Calculated properties

r²SCAN predicts that Li2Mg2AuCd5 [R-3m] has a net magnetic moment μ of 0.00 μ_B/atom.